Simulation summary

monoclinic HfO₂ [P2₁/c], hafnium-site tungsten complexed with an oxygen vacancy defect, charge +1, spin 1/2, on the O site with 4 Hf at a mean 2.20 Å, about C1 symmetry, nucleus: Hf with 6 O at 2.04 to 2.20 Å, 3.4 Å from the atom with the most spin by DD-PBE0 on HSE06 geometries → spin-up minus spin-down electron count in the atom's Voronoi cell -0.027 electrons
HfZrO4 [Pc], N on O's site next to Si on Hf's site, polar orthorhombic phase, Hf and Zr in alternate (001) planes, charge +3, at a 3-fold site of O, C1 symmetry by RPBE at r2SCAN's lattice → mean N–O distance (defect N to 2 O neighbours) 1.470 Å, mean Si–O distance (defect Si to 2 O neighbours) 1.722 Å